Within WC, an iodine substitutional on sulfur (site 3 of 3) in Cu2SiS3 (Fdd2, no. 43) (1 in 12) (remark: doubtful: it includes the strain energy of another functional's geometry) is found to have a substitution energy E_sub of 2.06 eV.
Within MACE-MPA-0+D3(BJ) (machine-learned potential), a sodium substitutional on barium (site 2 of 2) in ZnBa2O3 (C2/c, no. 15) (1 in 8) is found to have a substitution energy E_sub of 3.04 eV.
An arsenic substitutional on selenium (site 2 of 9) in a sheet of Sn4HfSSe9 (1 in 18) was studied in DFT-HSE06 (remark: doubtful: it includes the strain energy of another functional's geometry), where its substitution energy E_sub equals 2.43 eV.
A bismuth substitutional on gold in B11 AuTi (1 in 16) was studied in DFT-PBEsol, where its substitution energy E_sub equals 1.32 eV.